Calculated properties

* ordered Ga0.25Al0.75P [P-43m, #215], Li_Ga, alloy with ordered site occupancies: DFT (r2SCAN) distance between Li and its nearest neighbor P in the +4 charge state 2.48 Å, off-centre displacement of the Li atom at charge +4 2.38 Å, distance between Li and its nearest neighbor P in the -1 charge state 2.38 Å, off-centre displacement of the Li atom at charge -1 0.06 Å, distance between Li and its nearest neighbor P in the -2 charge state 2.39 Å, off-centre displacement of the Li atom at charge -2 0.01 Å